DFT results

Task: estimate the DD-PBE0 on HSE06 geometries result for a vacancy of Ti in rutile TiO2 [P42/mnm] (charge 0, spin 1, about C1 symmetry, nucleus: Ti with 6 O at 1.80 to 2.06 Å, 4.04 Å from the atom with the most spin) (remark: the state is in doubt).
Answer: ⁴⁷Ti isotropic hyperfine coupling constant -0.37 MHz, A_dip(⁴⁷Ti) (A∥ = A_iso + 2A_dip) -0.11 MHz and spin density integrated over the atom's Voronoi cell 0.001 electrons